Computed values

| Formula | Symmetry | Theory | Remark | Theoretical least direct gap [eV] |
|---|---|---|---|---|
| cubic pyrochlore yttrium digermanate | - | DFT-PBEsol | - | 3.53 |
| BaHo3(OH)10F·H2O | P1 | hybrid DFT (HSE06) | 4f levels left out | 6.38 |